Calculated properties

crystal & symmetry & theory & remark & peak directionally averaged thermoelectric power factor for holes, predicted by a model fit to full matrix elements [μW/(cm K²)] \\
\hline
RhSbSe & P2$_1$3 & a model fitted to full electron-phonon transport (PBEsol, on bands fitted to HSE06's, with spin-orbit coupling) & not converged & 52 \\